Calculated properties

formula, space group, expt., method, formation energy from the elements [eV/atom]
TiTe2 (titanium ditelluride), Pa-3, "TiTe2 (P-3m1): formation enthalpy -50.9 kcal/mol, or -0.736 eV/atom", rev-vdW-DF2, -0.47